Calculated properties

[r2SCAN meta-GGA] beta-silicon nitride, H interstitial complexed with the H interstitial (H_i–H_i), in the q = 0 charge state (remark: such values missed their lab check; the frozen core may make Si's shifts 10 to 20% too large): ΔEB(Si 2p) relative to the perfect crystal (initial state, mean of 3 atoms 2.7 Å from the defect centre) = 0.01 eV, ΔEB(Si 2p) relative to the perfect crystal (initial state, mean of 2 atoms 3.1 Å from the defect centre) = 0.01 eV, initial-state Si 2p BE shift vs. pristine bulk (one atom, 3.9 Å from defect center) = 0.02 eV
[harmonic transition-state theory on RPBE//rev-vdW-DF2] reaction MoCl* → Mo* + Cl* on Mo/Si-terminated tetragonal MoSi2(110): log10 k_fwd (s⁻¹) at 200 °C = 1.0, log10 k_fwd (s⁻¹) at 300 °C = 3.0, log10 k_fwd (s⁻¹) at 400 °C = 4.4, log10 of the site-normalized backward rate constant in s⁻¹ at unit coverages, 300 °C = 10.9
[RPBE//rev-vdW-DF2] Ti(NH)Cl2* fragmentation step giving TiCl2* + NH* on a TiN(100) slab with an N/Ti mixed termination (remark: this method puts whole depositions too far uphill): reaction energy with each species adsorbed separately = 1.76 eV
[r²SCAN with semicore states] low-density non-crystalline InGaZnO4 (mass density 4.75 g/cm³), Zn atom (bonded to 3 O at 1.88 to 1.93 Å), melt-quench model no. 6, without defects (remark: such values missed their lab check; a learned potential made the glass): zinc-67 quadrupolar coupling C_Q = 54.1 MHz
[r²SCAN + a wind-force scattering model] zirconium disilicide (Cmcm, No. 63), vacancy-mediated Si self-diffusion jump, migration path of length 3.47 Å and fractional vector [0, 0.2, -0.5], initial site Si 4c with closest neighbor Si at 2.39 Å, final site Si 4c with closest neighbor Si at 2.60 Å (remark: this method missed its lab check; the scattering model may not suit this case; its sign is often wrong in transition metals): wind effective valence times resistivity, K, with the current parallel to the atomic jump (negative sign for a wind force along the electron flow) = -28 μΩ-cm, wind effective valence–resistivity product K for current parallel to b (negative for momentum transfer that pushes the atom along the electron flow) = -4 μΩ-cm, electron-wind coefficient K = Z*_wind ρ for current along c (negative for a push along the electron flow) = -92 μΩ-cm
[rev-vdW-DF2//r²SCAN+rVV10] W(110) (clean surface), reaction Ru(EtCp)2 → Ru(EtCp)* + EtCp* (Ru(EtCp)2 = bis(ethylcyclopentadienyl)ruthenium) at a full inhibitor layer of pyridine (bound by pyridine → C5H4N* + ½ H2; 4.7 per nm²), less one molecule per cell,, 1.48 nm² surface unit cell (remark: not checked against measurements; a spectator ligand has slipped on or left its metal; from a constrained structure, not a true saddle; the inhibitors move aside, over an unknown barrier; the true top may be higher): ΔETS (vs. separated reactants) = 1.88 eV, activation barrier from the adsorbed state = 2.97 eV, shift of the transition-state energy by the inhibitor, inhibited less uninhibited surface, each at its best site = 4.77 eV
[rev-vdW-DF2] Al-terminated Al3Ti(110) with an adlayer of CN, 1.4 nm² surface supercell (remark: not checked against measurements): ΔEf per adsorbate at θ = 0.7 nm⁻² (ref. CH4(g), NH3(g), H2(g)) = 1.99 eV
[r²SCAN+rVV10] fluorinated m-ZrO2(-111) with 18.0 F/nm², ligand transfer F* + SiCl4 → Cl* + SiFCl3, which hands Cl to a top Zr atom (originally bonded to 5 F and 3 O), surface unit cell of 1.33 nm² (remark: not checked against measurements; includes a rearrangement after desorption; the starting site has a lower form; the surface is metastable, as it has a lower form): product desorption energy = -0.06 eV
[r2SCAN meta-GGA] amorphous In-Ga oxide (In:Ga = 2:1), Ga atom (bonded to 4 O; 3.79 Å from the defect) at interstitial H (charge -1; as a hydroxyl; nearest metals Ga at 2.4 Å, In at 2.7 Å, In at 2.8 Å, In at 2.8 Å and In at 3.2 Å) (remark: not checked against measurements; a learned potential made the glass; it may ionize in a larger cell; metals trap two of the electrons, and in HSE06 such forms are almost never as stable as charge +1; without the cell's charged background, about 0.2 eV higher per unit of positive charge; with the core hole its sign may differ): initial-state contribution to the Ga 1s binding energy shift from the average over Ga atoms in the defect-free film = 0.07 eV, Ga 1s BE shift (initial state only, same atom, defective minus pristine) = 0.07 eV
[harmonic transition-state theory on rev-vdW-DF2] decomposition of adsorbed Mo(NH2)(HF) to adsorbed Mo(NH2) and HF over the Mo/N-terminated (001) surface of β-Mo2N (remark: this method missed its lab check on barriers; only an estimate, as no saddle converged): log10 k_fwd (s⁻¹) at 200 °C = 10.1, log10 k_fwd (s⁻¹) at 300 °C = 10.6, log10 k_fwd (s⁻¹) at 400 °C = 11.0, log10 of the site-normalized backward rate constant in s⁻¹ at unit coverages, 300 °C = 11.5
[DD-r²SCAN] baddeleyite-type hafnia, F interstitial complexed with the H interstitial (F_i–H_i), total magnetic moment 0 μB for q = 0 and 1 μB for q = -1 (remark: one charge is never the lowest (negative U)): mass-weighted atomic displacement between the relaxed 0 and -1 charge states = 2.54 amu^½ Å, largest atomic displacement between the 0 and -1 charge states = 0.20 angstrom
[CCSD(T)//PBE0-D3(BJ)] gas-phase reaction Ag(thd) → Ag + thd, thd: 2,2,6,6-tetramethyl-3,5-heptanedionato (remark: not checked against measurements): bond strength as the dissociation enthalpy at T = 298 K = 242.2 kJ mol⁻¹